DFT results

- zinc-blende ZnSe (F-43m), Sb incorporated on the Se sublattice, defects of charge -1 at 1 × 10²⁰ cm⁻³, no scattering by free electrons or holes: r2SCAN + T-matrix and Boltzmann transport (remark: this method missed its lab check on dopants that give free carriers; the defect's scattering is probably a little low; the change in the bonds probably reaches beyond the atoms calculated) mean phonon-defect scattering rate τ⁻¹ at a frequency of 0.5 THz 0.019 ns⁻¹, mean phonon-defect scattering rate τ⁻¹ at a frequency of 1 THz 0.55 ns⁻¹, mean phonon-defect scattering rate τ⁻¹ at a frequency of 1.5 THz 10 ns⁻¹, mean phonon-defect scattering rate τ⁻¹ at a frequency of 2 THz 45 ns⁻¹, mean phonon-defect scattering rate τ⁻¹ at a frequency of 3 THz 36 ns⁻¹
- ZnInGaO4 (R3m), Hf incorporated on the Zn sublattice, ordered host, 1×10²⁰ defects per cm³ in charge state +2, excluding free-carrier scattering: HSE06 (partly with r2SCAN force constants) + T-matrix and Boltzmann transport (remark: the same calculation in r2SCAN missed its lab check on dopants that give free carriers; the defect's scattering is probably a little low; the real, disordered material conducts heat much less well) mean phonon-defect scattering rate τ⁻¹ at a frequency of 0.5 THz 0.023 ns⁻¹
- monoclinic HfO2, As incorporated on the Hf sublattice, defects of charge +1 at 1 × 10²⁰ cm⁻³, no scattering by free electrons or holes: PBEsol (partly with r2SCAN force constants) + T-matrix and Boltzmann transport (remark: the same calculation in r2SCAN missed its lab check on dopants that give free carriers; the defect's scattering is probably a little low; the host's anharmonic force constants fit less well than usual) mean phonon-defect scattering rate τ⁻¹ at a frequency of 1.5 THz 2.3 ns⁻¹, mean phonon-defect scattering rate τ⁻¹ at a frequency of 2 THz 9.2 ns⁻¹, mean phonon-defect scattering rate τ⁻¹ at a frequency of 3 THz 54 ns⁻¹, mean phonon-defect scattering rate τ⁻¹ at a frequency of 4 THz 69 ns⁻¹, mean phonon-defect scattering rate τ⁻¹ at a frequency of 6 THz 84 ns⁻¹, mean phonon-defect scattering rate τ⁻¹ at a frequency of 8 THz 140 ns⁻¹
- wurtzite AlN (P6_3mc), As at an interstitial site, uncharged, spin moment 1 μB per defect, 1e20 defects per cm³: r2SCAN + T-matrix and Boltzmann transport (remark: this method missed its lab check; leaves out scattering by the defect's spin or reorientation) mean phonon-defect scattering rate τ⁻¹ at a frequency of 2 THz 3.7 ns⁻¹, mean phonon-defect scattering rate τ⁻¹ at a frequency of 3 THz 140 ns⁻¹, mean phonon-defect scattering rate τ⁻¹ at a frequency of 4 THz 300 ns⁻¹, mean phonon-defect scattering rate τ⁻¹ at a frequency of 6 THz 160 ns⁻¹, mean phonon-defect scattering rate τ⁻¹ at a frequency of 8 THz 170 ns⁻¹, mean phonon-defect scattering rate τ⁻¹ at a frequency of 12 THz 190 ns⁻¹
- rutile SnO2 (P42/mnm), interstitial Fe, charge +2, 4 unpaired electrons, no free-carrier scattering, 1e20 defects/cm³: r2SCAN + T-matrix and Boltzmann transport (remark: this method missed its lab check on dopants that give free carriers; the defect's scattering is probably a little low; leaves out scattering by the defect's spin or reorientation) mean phonon-defect scattering rate τ⁻¹ at a frequency of 1.5 THz 2.7 ns⁻¹, mean phonon-defect scattering rate τ⁻¹ at a frequency of 2 THz 11 ns⁻¹, mean phonon-defect scattering rate τ⁻¹ at a frequency of 3 THz 120 ns⁻¹, mean phonon-defect scattering rate τ⁻¹ at a frequency of 4 THz 100 ns⁻¹, mean phonon-defect scattering rate τ⁻¹ at a frequency of 6 THz 120 ns⁻¹, mean phonon-defect scattering rate τ⁻¹ at a frequency of 8 THz 120 ns⁻¹
- zincite (ZnO), Na at an interstitial site, defects of charge +1 at 1 × 10²⁰ cm⁻³, no scattering by free electrons or holes: r2SCAN + T-matrix and Boltzmann transport (remark: this method missed its lab check on dopants that give free carriers; the defect's scattering is probably a little low) mean phonon-defect scattering rate τ⁻¹ at a frequency of 1.5 THz 3.0 ns⁻¹, mean phonon-defect scattering rate τ⁻¹ at a frequency of 2 THz 12 ns⁻¹, mean phonon-defect scattering rate τ⁻¹ at a frequency of 3 THz 61 ns⁻¹, mean phonon-defect scattering rate τ⁻¹ at a frequency of 4 THz 84 ns⁻¹
- beta-Ga2O3 (C2/m), Na on Ga's site, octahedral Ga site, neutral, 1e20 defects/cm³: r2SCAN + T-matrix and Boltzmann transport (remark: this method missed its lab check; rough, as an atom is too loosely held to be harmonic) mean phonon-defect scattering rate τ⁻¹ at a frequency of 1.5 THz 33 ns⁻¹, mean phonon-defect scattering rate τ⁻¹ at a frequency of 2 THz 36 ns⁻¹, mean phonon-defect scattering rate τ⁻¹ at a frequency of 3 THz 99 ns⁻¹, mean phonon-defect scattering rate τ⁻¹ at a frequency of 4 THz 120 ns⁻¹, mean phonon-defect scattering rate τ⁻¹ at a frequency of 6 THz 130 ns⁻¹
- rock-salt MgO, Ti incorporated on the Mg sublattice, net charge +1, 1 unpaired e⁻, 1E20 defects/cc, free-carrier scattering omitted: PBEsol (partly with r2SCAN force constants) + T-matrix and Boltzmann transport (remark: the same calculation in r2SCAN missed its lab check on dopants that give free carriers; the defect's scattering is probably a little low; leaves out scattering by the defect's spin or reorientation; sensitive to a small gap between the defect's levels) mean phonon-defect scattering rate τ⁻¹ at a frequency of 2 THz 0.15 ns⁻¹, mean phonon-defect scattering rate τ⁻¹ at a frequency of 3 THz 0.67 ns⁻¹, mean phonon-defect scattering rate τ⁻¹ at a frequency of 4 THz 2.3 ns⁻¹, mean phonon-defect scattering rate τ⁻¹ at a frequency of 6 THz 38 ns⁻¹, mean phonon-defect scattering rate τ⁻¹ at a frequency of 8 THz 57 ns⁻¹, mean phonon-defect scattering rate τ⁻¹ at a frequency of 12 THz 110 ns⁻¹
- zinc-blende InP (F-43m), C at an interstitial site, 1×10^20 uncharged defects per cm³, each with 2 unpaired electrons: PBEsol (partly with r2SCAN force constants) + T-matrix and Boltzmann transport (remark: the same calculation in r2SCAN missed its lab check; leaves out scattering by the defect's spin or reorientation) mean phonon-defect scattering rate τ⁻¹ at a frequency of 0.5 THz 0.13 ns⁻¹, mean phonon-defect scattering rate τ⁻¹ at a frequency of 1 THz 4.8 ns⁻¹, mean phonon-defect scattering rate τ⁻¹ at a frequency of 1.5 THz 71 ns⁻¹, mean phonon-defect scattering rate τ⁻¹ at a frequency of 2 THz 43 ns⁻¹, mean phonon-defect scattering rate τ⁻¹ at a frequency of 3 THz 54 ns⁻¹
- AlSb (F-43m), interstitial Fe, charge +1, 3 unpaired electrons, no free-carrier scattering, 1e20 defects/cm³: r2SCAN + T-matrix and Boltzmann transport (remark: this method missed its lab check on dopants that give free carriers; the defect's scattering is probably a little low; leaves out scattering by the defect's spin or reorientation) mean phonon-defect scattering rate τ⁻¹ at a frequency of 0.5 THz 0.042 ns⁻¹, mean phonon-defect scattering rate τ⁻¹ at a frequency of 1 THz 1.3 ns⁻¹, mean phonon-defect scattering rate τ⁻¹ at a frequency of 1.5 THz 45 ns⁻¹, mean phonon-defect scattering rate τ⁻¹ at a frequency of 2 THz 38 ns⁻¹, mean phonon-defect scattering rate τ⁻¹ at a frequency of 3 THz 27 ns⁻¹
- ZnTe (F-43m), H at an interstitial site, defects of charge -1 at 1 × 10²⁰ cm⁻³, no scattering by free electrons or holes: r2SCAN + T-matrix and Boltzmann transport (remark: this method missed its lab check on dopants that give free carriers; the defect's scattering is probably a little low; rough, as an atom is too loosely held to be harmonic) mean phonon-defect scattering rate τ⁻¹ at a frequency of 0.5 THz 1.2 ns⁻¹, mean phonon-defect scattering rate τ⁻¹ at a frequency of 1 THz 37 ns⁻¹, mean phonon-defect scattering rate τ⁻¹ at a frequency of 1.5 THz 50 ns⁻¹, mean phonon-defect scattering rate τ⁻¹ at a frequency of 2 THz 59 ns⁻¹
- cubic BAs (F-43m), Ti at an interstitial site, defect conc. 1E20/cm3, q = +1, 3 unpaired e⁻, excl. free-carrier scattering: HSE06 (partly with r2SCAN force constants) + T-matrix and Boltzmann transport (remark: the same calculation in r2SCAN missed its lab check on dopants that give free carriers; leaves out scattering by the defect's spin or reorientation) mean phonon-defect scattering rate τ⁻¹ at a frequency of 1.5 THz 0.30 ns⁻¹, mean phonon-defect scattering rate τ⁻¹ at a frequency of 2 THz 1.0 ns⁻¹, mean phonon-defect scattering rate τ⁻¹ at a frequency of 3 THz 6.4 ns⁻¹, mean phonon-defect scattering rate τ⁻¹ at a frequency of 4 THz 40 ns⁻¹, mean phonon-defect scattering rate τ⁻¹ at a frequency of 6 THz 130 ns⁻¹, mean phonon-defect scattering rate τ⁻¹ at a frequency of 8 THz 110 ns⁻¹
- 3C-SiC (F-43m), W on Si's site, neutral, 2 unpaired electrons, 1e20 defects/cm³: r2SCAN + T-matrix and Boltzmann transport (remark: this method missed its lab check; leaves out scattering by the defect's spin or reorientation) mean phonon-defect scattering rate τ⁻¹ at a frequency of 2 THz 5.4 ns⁻¹, mean phonon-defect scattering rate τ⁻¹ at a frequency of 3 THz 490 ns⁻¹, mean phonon-defect scattering rate τ⁻¹ at a frequency of 4 THz 170 ns⁻¹, mean phonon-defect scattering rate τ⁻¹ at a frequency of 6 THz 53 ns⁻¹, mean phonon-defect scattering rate τ⁻¹ at a frequency of 8 THz 70 ns⁻¹, mean phonon-defect scattering rate τ⁻¹ at a frequency of 12 THz 77 ns⁻¹
- beta-Si3N4 (P63/m), interstitial C, charge -2, no free-carrier scattering, 1e20 defects/cm³: r2SCAN + T-matrix and Boltzmann transport (remark: this method missed its lab check on dopants that give free carriers; the defect's scattering is probably a little low; this method makes the pure crystal's conductivity far too high) mean phonon-defect scattering rate τ⁻¹ at a frequency of 2 THz 2.6 ns⁻¹, mean phonon-defect scattering rate τ⁻¹ at a frequency of 3 THz 33 ns⁻¹, mean phonon-defect scattering rate τ⁻¹ at a frequency of 4 THz 65 ns⁻¹, mean phonon-defect scattering rate τ⁻¹ at a frequency of 6 THz 110 ns⁻¹, mean phonon-defect scattering rate τ⁻¹ at a frequency of 8 THz 130 ns⁻¹, mean phonon-defect scattering rate τ⁻¹ at a frequency of 12 THz 140 ns⁻¹
- cubic BN, W at an interstitial site, neutral, defect concentration 1 × 10²⁰ cm⁻³: r2SCAN + T-matrix and Boltzmann transport (remark: this method missed its lab check) mean phonon-defect scattering rate τ⁻¹ at a frequency of 3 THz 14 ns⁻¹, mean phonon-defect scattering rate τ⁻¹ at a frequency of 4 THz 110 ns⁻¹, mean phonon-defect scattering rate τ⁻¹ at a frequency of 6 THz 810 ns⁻¹, mean phonon-defect scattering rate τ⁻¹ at a frequency of 8 THz 440 ns⁻¹, mean phonon-defect scattering rate τ⁻¹ at a frequency of 12 THz 330 ns⁻¹, mean phonon-defect scattering rate τ⁻¹ at a frequency of 16 THz 280 ns⁻¹
- zinc-blende Ge0.5Si0.5 (F-43m), S incorporated on the Ge sublattice, ordered cell, neutral defect density 1e20 cm⁻³: r2SCAN + T-matrix and Boltzmann transport (remark: this method missed its lab check; rough, as its electronic state depends on the k-points; the real, disordered material conducts heat much less well; rough, as a distortion around the defect is nearly unstable; sensitive to a small gap between the defect's levels) mean phonon-defect scattering rate τ⁻¹ at a frequency of 0.5 THz 1.8 ns⁻¹, mean phonon-defect scattering rate τ⁻¹ at a frequency of 1 THz 94 ns⁻¹, mean phonon-defect scattering rate τ⁻¹ at a frequency of 1.5 THz 480 ns⁻¹, mean phonon-defect scattering rate τ⁻¹ at a frequency of 2 THz 140 ns⁻¹, mean phonon-defect scattering rate τ⁻¹ at a frequency of 3 THz 91 ns⁻¹, mean phonon-defect scattering rate τ⁻¹ at a frequency of 4 THz 85 ns⁻¹